DFT results

crystal & space group & theory & remark & formation enthalpy [eV/atom] \\
\hline
BiAgSe & Pnma & optB86b-vdW & doubtful: it includes the strain energy of another functional's geometry & -0.02 \\
Ga5P3Sb2 & R3m & HSE06 hybrid DFT & - & -0.33 \\